r2SCAN+D3(BJ) predicts that HfTe2S (P21/m) has an average distance from the Hf site to its 2 nearest neighbors of 2.570 Å.